[r2SCAN+rVV10] Pm-3m HfRu(110) on Ibam Ba2ZnAs2(010): shortest distance across the interface = 2.64 angstrom, interface dipole Δ = 2.58 eV
[r2SCAN+rVV10] Pr2O2S(01-11) covered by Pt(111), fit 2: shortest distance across the interface = 2.05 angstrom, interface dipole Δ = 1.72 eV